[PBEsol] RuRhPtAl₃ intermetallic (Amm2, orthorhombic), -3% (001) biaxial strain (remark: without LO-TO splitting): highest Γ-point phonon frequency = 397 cm⁻¹
[PBEsol] SrIrCuZn intermetallic (R3m, rhombohedral) (remark: without LO-TO splitting): highest Γ-point phonon frequency = 245 cm⁻¹
[LDA] TiOs2Ge (Fm-3m) (remark: without LO-TO splitting): highest Γ-point phonon frequency = 255 cm⁻¹
[PBEsol] Na₂SnGeCl₆ (R3, rhombohedral), ε_[11̄00] = -0.5%, uniaxial (remark: without LO-TO splitting): highest Γ-point phonon frequency = 267 cm⁻¹
[PBEsol] In₃Al₃Sb₅As (P3m1, trigonal) (remark: without LO-TO splitting): highest Γ-point phonon frequency = 339 cm⁻¹
[HSE06] MoNi (Pmma), +6.75% shear strain between [001] and [100] (remark: without LO-TO splitting): highest Γ-point phonon frequency = 277 cm⁻¹
[r2SCAN+D3(BJ)] Ga₄TeSeS₂ (Cm, monoclinic) (remark: without LO-TO splitting): highest Γ-point phonon frequency = 343 cm⁻¹
[HSE06] SnSi₃CGe₃ (Pmm2, orthorhombic) (remark: without LO-TO splitting): highest Γ-point phonon frequency = 733 cm⁻¹
[HSE06] LiMgLaPd₂ intermetallic (I4̄m2, tetragonal), ε_[100] = +1.6%, uniaxial (remark: without LO-TO splitting): highest Γ-point phonon frequency = 367 cm⁻¹
[r2SCAN+D3(BJ)] Cs₂SrCdCl₆ (cesium strontium cadmium chloride) (Fm3̄m, cubic) (remark: without LO-TO splitting): highest Γ-point phonon frequency = 291 cm⁻¹
[PBEsol] Ru₂AgCu₅ intermetallic (P4/mmm, tetragonal) (remark: without LO-TO splitting): highest Γ-point phonon frequency = 249 cm⁻¹
[r²SCAN] Ca₄Zn₃HgAs₄ (calcium zinc mercury arsenide) (P1, triclinic) (remark: without LO-TO splitting): highest Γ-point phonon frequency = 223 cm⁻¹
[r²SCAN] BaMgCu₂P₂ (barium magnesium copper phosphide) (P3̄m1, trigonal), -1% (112̄0) biaxial strain (remark: without LO-TO splitting): highest Γ-point phonon frequency = 282 cm⁻¹
[r2SCAN+D3(BJ)-ATM] RbPtO₆Br (P312, trigonal), using the RbPtO₆I cell parameters (remark: without LO-TO splitting): highest Γ-point phonon frequency = 672 cm⁻¹
[PET-MAD-S 1.6 (machine-learned potential)] LaYAgAl intermetallic (P4mm, tetragonal) (remark: without LO-TO splitting): highest Γ-point phonon frequency = 227 cm⁻¹
[PBEsol] SrCoF6 (R-3m), +1.5% uniaxial strain along [1-100] (remark: doubtful; without LO-TO splitting): highest Γ-point phonon frequency = 614 cm⁻¹